DFT results

HSE06-D3(BJ)//r²SCAN+rVV10 predicts that the reaction [C5H8O2]H* + RuO4 → [C5H8O2]ORuO2(OH)* at a full inhibitor layer of pivalic acid (bound by tBuCOOH + OH* → C5H9O2* + H2O; 2.8 per nm²), less one molecule per cell, on amorphous SiO2 with 4.1 OH/nm² (1.45 nm² supercell) (remark: not checked against measurements; its electronic state is in doubt; one patch of a glass that a learned potential made; the slab has a lower form) has an ETS relative to the separated reactants of 0.78 eV and an activation energy Ea referenced to the adsorbed state of 1.38 eV.